Calculated properties

compound, space group, case, functional, result
Ca6Si2NF, Fm-3m, -, r2SCAN, E_form -1.24 eV atom⁻¹
Mg6Sn2Ge, Immm, 119Sn Mössbauer spectrum, r2SCAN, isomer shift (IS) at the Sn site relative to CaSnO3 or SnO2 1.71 mm/s; quadrupole splitting ΔE_Q of Sn 0.14 mm/s; principal EFG component V_zz at the Sn site -1.69 ×10²¹ V/m²; (V_xx − V_yy)/V_zz at the Sn site 0.16
SrPt4Ge12, Im-3, -, r2SCAN, mean Sr Bader volume 18.6 Å^3; mean Pt Bader volume 22.5 Å^3; mean Ge Bader volume 18.2 Å^3
AgNpBr5, C2/c, -, r²SCAN+rVV10, energy above the convex hull 46 meV/atom; cohesive energy 3.45 eV atom⁻¹; volumetric mass density 5.34 g/cc; formation energy per atom including spin-orbit coupling -1.224 eV atom⁻¹